r²SCAN gives Fe1 S14 Si2 Y6(10$\bar{1}$0) surface (No. 143) (half a plane of Fe termination above S, S, Y and S) an average surface energy of the two slab faces of 0.71 J/m2 and a directionally averaged mean tensile surface stress f of 0.0 N/m.

r2SCAN with HSE06 band edges predicts that a nitrogen-for-sulfur substitution in S1 Se4 Zn5 (No. 160) has an ε(0/−1) − E$_{v}$ of 0.11 eV and an E$_{c}$ − ε(0/−1) of 2.34 eV.